First-principles data

| compound | system | method | remark | result |
|---|---|---|---|---|
| α-cristobalite SiO2(101) with 4.9 single silanols per nm² | surface O atom (bonded to Si; 2.8 Å below the adsorbate-free surface's top heavy atom) beside adsorbed atomic F, coverage 0.61 per nm² | PBEsol ΔSCF on r2SCAN+rVV10 geometries | its lab check passed, but had no case like this; at best metastable, as a reacted form is lower; a bond of the surface opens; less sure, as electrons probably drifted into a level that the hole pulls down; about the mean of a spin-split line | EB(O 1s) (adsorbate-free surface E_vac = 0, calibrated to one experimental line) 536.76 eV; O 1s relative binding energy (substrate line set to zero) -1.18 eV |
| reaction MoCp2Cl2(g) + 5/4 NH3(g) → Mo(s) + 7/4 CpH(g) + 5/4 HCN(g) + 2 HCl(g) | - | rev-vdW-DF2 | this method missed its lab check, putting depositions too far uphill | ΔEel for the reaction 3.72 eV; ΔrG at 200 °C, pi = 1 bar for every gas 1.18 eV; ΔrG at 300 °C, pi = 1 bar for every gas 0.74 eV; ΔrG at 400 °C, pi = 1 bar for every gas 0.30 eV |